## Fe2CuAl3 (P4/mmm), +0.75% uniaxial strain along [110]
DFT (r2SCAN) results
remark: doubtful: the cells may be in different spin or electronic states, so their differences needn't come from the stated change
density of states within about 0.2 eV of the Fermi level: 0.627 states/eV per atom
spin polarisation near the Fermi level: -59.04 %
largest spin moment on one atom: 2.033 μB
energy relative to the unstrained cell: 5.377 meV/atom
uniaxial stress, positive in tension: -7.461 GPa

## TaMoIr2 (Cmmm)
DFT-PBEsol results
phonon-limited resistivity at 300 K: 12 μΩ cm

## LaNi (P21/m)
MACE-MPA-0 (machine-learned potential) results
volume: 23 Å³ per atom

## In3Ga2P2As3 (C2)
DFT-PBEsol results
lowest optical phonon at the zone centre (negative if imaginary): 68.78 cm⁻¹

## SrCdO2 (R-3m), on the lattice of SrCaO2
hybrid DFT (HSE06) results
calculated band gap: 3.0 eV

## Nb₂AgC (P6₃/mmc, No. 194)
PET-OMat-S (machine-learned potential) results
lowest optical phonon at the zone centre (negative if imaginary): 44.27 cm⁻¹

## W₆MoRh (Cmmm, No. 65)
PET-MAD-S 1.6 (machine-learned potential) results
lowest optical phonon at the zone centre (negative if imaginary): 100.8 cm⁻¹

## CsRbNa2S2 (P4mm)
DFT-PBEsol results
lowest optical phonon at the zone centre (negative if imaginary): 58.55 cm⁻¹
mean lattice thermal conductivity at 300 K: 1.125 W/(m K)
lattice thermal conductivity across the c axis at 300 K: 1.290 W/(m K)
lattice thermal conductivity along the c axis at 300 K: 0.794 W/(m K)
mean lattice thermal conductivity at 300 K with a single isotope of each element: 1.126 W/(m K)
mean electronic relative permittivity: 3.846

## B₄AsP₃ (P-43m, No. 215)
DFT (r2SCAN) results
volume: 12 Å³ per atom

## MoNi₃ (R-3m, No. 166)
hybrid DFT (HSE06) results
remark: doubtful: the cell isn't fully relaxed
formation energy: 0.2 eV per atom

## rhombohedral Al4C3 (R-3m), +0.75% biaxial strain in the (11-20) plane
DD-r²SCANH results
calculated smallest direct gap: 3.105 eV

## IrIn₆ (P4/mmm, No. 123), (110) biaxial strain, ε_∥ = +3%, ε_⊥ = 0
DFT (LDA) results
density of states within about 0.2 eV of the Fermi level: 0.505 states/eV per atom

## La₂AuCuGe₂ (P3m1, No. 156)
DFT-PBEsol results
lowest optical phonon at the zone centre (negative if imaginary): 72.75 cm⁻¹

## MoW₃N₄ (Amm2, No. 38)
mBEEF results
density of states within about 0.2 eV of the Fermi level: 0.491 states/eV per atom

## AgSeO₄ (P-1, No. 2)
MACE-MPA-0 (machine-learned potential) results
formation energy: -0.6 eV per atom

## MgPb₂SnTe₂S₂ (P2/m, No. 10)
DFT (LDA) results
volume: 27 Å³ per atom